First-principles data

transition-state theory on HSE06-D3(BJ)//r²SCAN+rVV10 run on NH₂-functionalized α-cristobalite SiO₂(101) (4.9 groups nm⁻²), reaction N-H* + SiMe3(NMe2) → N-SiMe3* + HNMe2 (SiMe3(NMe2) = (dimethylamino)trimethylsilane), 1.63 nm² cell, gas at 10 Pa (remark: not checked against measurements; the slab has a lower form; the surface is metastable, as it has a lower form) finished: Arrhenius activation energy of desorption of the gaseous product (250 °C) = 0.31 eV, log10 of the rate constant of desorption of the gaseous product in s⁻¹ (250 °C) = 13.0